DFT results

According to PBEsol on r2SCAN geometries, Cu on Si's site in WSi2 [I4/mmm] (rich limits set by the pure elements or spontaneous vacancies, ignoring other compounds) (remark: not checked against measurements; may not be converged with the cell's size) has a defect formation energy of dissolved Cu, W-rich chemical potentials, bulk Cu reference of 0.57 eV and a defect formation energy of dissolved Cu, Si-rich chemical potentials, bulk Cu reference of 1.24 eV. According to HSE06 on r2SCAN geometries, an added cobalt atom in borosilicate glass with B:Si = 4:15 (charge +2, Fermi level at mid-gap, mean over cells' lowest sites) (remark: not checked against measurements; the glass is a bond-switching model) has a solution energy relative to a free Co atom of -0.69 eV. At the RPBE on rescaled r2SCAN geometries level, one N atom captured by the Si monovacancy in rhodium silicide [Pnma] (N next to 2 Si and 3 Rh, including the vacancy's formation, N taken from N2 gas, removed Si referred to the pure element) (remark: not checked against measurements) shows a solution energy E_sol excluding zero-point energy of 4.19 eV and an impurity solution energy after r2SCAN zero-point correction of 4.19 eV. At the RPBE on r2SCAN geometries level, Cu on Ti's site in TiTaN2 [I41/amd] (an ordered alloy) (remark: not checked against measurements) shows an E_sol(Cu), μ_Cu = E_bulk(Cu), μ_Ti = E_bulk(Ti) of 3.71 eV. According to r2SCAN+rVV10, one CO2 molecule in hydrogenated amorphous carbon (a-C:H, 36 at.% H, C96H54 cell) (at one cell's lowest site, centred 2.44 Å from the nearest atom of the undisturbed glass, closest contact O to H 2.48 Å) (remark: not checked against measurements; the glass is a bond-switching model; for the intact gas, which may also react with the glass) has a gas insertion energy E_ins (w.r.t. the free gas, negative for binding) of -0.45 eV and a change in zero-point energy on dissolution of 0.02 eV. According to r2SCAN on r2SCAN+rVV10 geometries, one Cl2 molecule in organosilicate glass (SiCOH) with CH2 as a quarter of its bridges (modelled as Si32C16O48H32) (at one cell's lowest site, centred 2.85 Å from the nearest atom of the undisturbed glass, closest contact Cl to H 2.42 Å) (remark: not checked against measurements; the glass is a bond-switching model; for the intact gas, which may also react with the glass) has a gas insertion energy E_ins (w.r.t. the free gas, negative for binding) of -0.20 eV. At the RPBE on r2SCAN geometries level, a Mg_{Al} center in nickel monoaluminide [Pm-3m] (rich limits set by the pure elements or spontaneous vacancies, ignoring other compounds) (remark: not checked against measurements) shows a defect formation energy of dissolved Mg, Ni-rich chemical potentials, bulk Mg reference of -0.36 eV and a defect formation energy of dissolved Mg, Al-rich chemical potentials, bulk Mg reference of 0.68 eV. At the rev-vdW-DF2 on r2SCAN+rVV10 geometries level, one Xe atom in Si4O5N2 glass (at one cell's lowest site, centred 2.12 Å from the nearest atom of the undisturbed glass, closest contact Xe to O 3.06 Å) (remark: not checked against measurements; a learned potential made the glass; bonds of the glass change) shows a gas insertion energy E_ins (w.r.t. the free gas, negative for binding) of 0.38 eV. At the HSE06 on r2SCAN geometries level, an Rh atom inserted into amorphous Si3N4 (charge +1, Fermi level at mid-gap, mean over cells' lowest sites) (remark: not checked against measurements; a learned potential made the glass; the guest binds to a flaw of the glass in some cells) shows a solution energy relative to a free Rh atom of -2.99 eV. According to r2SCAN+rVV10 on rescaled r2SCAN geometries, one N atom captured by the Al monovacancy in AlOs [Pm-3m] (N next to 2 Al and 3 Os, one Os atom moved from its own site to a site of Al, including the vacancy's formation, N taken from NH3 with release of H2, removed Al referred to the pure element) (remark: not checked against measurements) has a solution energy E_sol excluding zero-point energy of 4.42 eV and an impurity solution energy after r2SCAN zero-point correction of 4.01 eV. According to DD-PBE0 on r2SCAN geometries, an La atom inserted into amorphous AlN (charge +2, Fermi level at mid-gap, mean over cells' lowest sites) (remark: not checked against measurements; a learned potential made the glass; charge or spin leaves the guest in some cells; the glass settled further in some cells) has a solution energy relative to a free La atom of -4.23 eV. At the r²SCAN level, substitutional silver on the nitrogen site in WN [#221] (element-rich limits at μi = μi(pure element) or where a vacancy formation energy reaches zero, other compounds neglected) (remark: not checked against measurements) shows a defect formation energy of dissolved Ag, W-rich chemical potentials, bulk Ag reference of 4.49 eV and a defect formation energy of dissolved Ag, N-rich chemical potentials, bulk Ag reference of 5.45 eV. According to RPBE on rescaled r2SCAN geometries, one F atom captured by the Si monovacancy in trimolybdenum silicide [Pm-3n] (F next to 5 Mo, including the vacancy's formation, F taken from HF with release of H2, removed Si referred to the pure element) (remark: not checked against measurements) has a solution energy E_sol excluding zero-point energy of 5.53 eV and an impurity solution energy after r2SCAN zero-point correction of 5.47 eV. According to RPBE on rescaled r2SCAN geometries, one H atom captured by the Ti monovacancy in titanium monosilicide [Pnma] (H next to 3 Ti and 4 Si, including the vacancy's formation, H taken from H2 gas, removed Ti referred to the pure element) (remark: not checked against measurements) has a solution energy E_sol excluding zero-point energy of 3.22 eV and an impurity solution energy after r2SCAN zero-point correction of 3.24 eV. At the optB86b-vdW on r2SCAN geometries level, a Co_{N} center in zirconium mononitride [Fm-3m] (remark: not checked against measurements) shows a defect formation energy of dissolved Co, chemical potentials set by bulk Co and N2 of 5.16 eV. According to DD-PBE0 on r2SCAN geometries, an extra Cu atom in amorphous HfO2 (charge +2, Fermi level at mid-gap, mean over cells' lowest sites) (remark: not checked against measurements; a learned potential made the glass; the glass settled further in some cells) has a solution energy relative to a free Cu atom of -1.95 eV. According to r²SCAN, a Co_{i} center in titanium silicocarbide [P63/mmc] (remark: not checked against measurements) has an E_sol(Co) vs. bulk Co of 0.55 eV. At the optB86b-vdW on r2SCAN geometries level, a Si_{C} center in AlTi2C [P63/mmc] (remark: not checked against measurements) shows a Si impurity formation energy, referenced to bulk Si and diamond of 3.54 eV. According to PBEsol on rescaled r2SCAN geometries, H trapped at a vacancy of Al in Al3Sc [Pm-3m] (H next to 1 Al and 2 Sc, including the vacancy's formation, H taken from H2 gas, removed Al referred to the pure element) (remark: not checked against measurements) has a solution energy E_sol excluding zero-point energy of 1.53 eV and an impurity solution energy after r2SCAN zero-point correction of 1.55 eV. According to rev-vdW-DF2 on r2SCAN+rVV10 geometries, one NO molecule in amorphous Si36F8O68 representing fluorosilicate glass (SiOF) with 7 at.% F (at one cell's lowest site, centred 3.01 Å from the nearest atom of the undisturbed glass, closest contact N to F 2.92 Å) (remark: not checked against measurements; the glass is a bond-switching model; the search can miss sites where the gas takes an electron or reacts) has a gas insertion energy E_ins (w.r.t. the free gas, negative for binding) of -0.23 eV. At the PBEsol on r2SCAN geometries level, a Li_{Al} center in titanium trialuminide [I4/mmm] (the lowest of the inequivalent sites) (remark: not checked against measurements) shows an E_sol(Li), μ_Li = E_bulk(Li), μ_Al = E_bulk(Al) of 1.18 eV. According to PBEsol on rescaled RPBE geometries, a C_{i} center in nickel [Fm-3m] (ferromagnetic, most stable site, C next to 6 Ni, C taken from CH4 with release of H2) (remark: the same calculation in RPBE missed its lab check on heats of solution) has a solution energy E_sol excluding zero-point energy of 1.88 eV and a solution energy including RPBE zero-point energy of 1.34 eV. According to PBEsol on r2SCAN geometries, a Ta_{Ti} center in titanium disilicide [Fddd] (rich limits set by the pure elements or spontaneous vacancies, ignoring other compounds) (remark: not checked against measurements) has a defect formation energy of dissolved Ta, Ti-rich chemical potentials, bulk Ta reference of 0.16 eV and a defect formation energy of dissolved Ta, Si-rich chemical potentials, bulk Ta reference of -1.85 eV. At the PBEsol on r2SCAN geometries level, an Ru-atom interstitial in amorphous SiCN:H film material with hydrogen concentration of 39 at.% (charge +2, Fermi level at mid-gap, mean over cells' lowest sites) (remark: not checked against measurements; the glass is a bond-switching model; the glass settled further in some cells) shows an insertion energy relative to bulk Ru of 4.34 eV and a solution energy relative to a free Ru atom of -3.43 eV. At the HSE06 on r2SCAN geometries level, an In atom inserted into amorphous Si2N2O (charge +1, Fermi level at mid-gap, mean over cells' lowest sites) (remark: not checked against measurements; a learned potential made the glass) shows a solution energy relative to a free In atom of -1.00 eV. According to PBEsol on r2SCAN geometries, a Zn_{Si} center in nickel monosilicide [Pnma] (rich limits set by the pure elements or spontaneous vacancies, ignoring other compounds) (remark: not checked against measurements) has a defect formation energy of dissolved Zn, Ni-rich chemical potentials, bulk Zn reference of -0.46 eV and a defect formation energy of dissolved Zn, Si-rich chemical potentials, bulk Zn reference of 0.72 eV. According to r²SCAN, a Ni_{Mo} center in molybdenum disilicide [I4/mmm] (remark: not checked against measurements; may not be converged with the cell's size) has an E_sol(Ni), μ_Ni = E_bulk(Ni), μ_Mo = E_bulk(Mo) of 2.38 eV. At the PBEsol on r2SCAN geometries level, an Mo atom inserted into amorphous Nb2O5 (charge 0, mean over cells' lowest sites) (remark: not checked against measurements; a learned potential made the glass) shows an insertion energy relative to bulk Mo of 0.54 eV and a solution energy relative to a free Mo atom of -6.58 eV. At the RPBE on rescaled r2SCAN geometries level, a H_{i} center in ruthenium(IV) oxide [P42/mnm] (most stable site, H next to 1 O, H taken from H2 gas) (remark: not checked against measurements; run without spin, though r2SCAN would give the crystal moments) shows a solution energy E_sol excluding zero-point energy of -0.04 eV and an impurity solution energy after r2SCAN zero-point correction of 0.15 eV. According to RPBE on r2SCAN geometries, an In atom inserted into amorphous TiN (relaxed from the largest voids, mean over sites) (remark: not checked against measurements; a learned potential made the glass; the glass settled further at some sites) has an insertion energy relative to bulk In of 1.58 eV. According to PBEsol on r2SCAN geometries, Si-rich a-SiN:H (13% H) containing one added Zn atom (charge +1, Fermi level at mid-gap, mean over cells' lowest sites) (remark: not checked against measurements; the glass is a bond-switching model) has an insertion energy relative to bulk Zn of 2.11 eV and a solution energy relative to a free Zn atom of 0.53 eV. At the r²SCAN level, an Al atom inserted into amorphous Si2N2O (charge 0, mean over cells' lowest sites) (remark: not checked against measurements; a learned potential made the glass; charge or spin leaves the guest in some cells; the guest binds to a flaw of the glass in some cells; the glass settled further in some cells) shows an insertion energy relative to bulk Al of 0.07 eV and a solution energy relative to a free Al atom of -3.52 eV.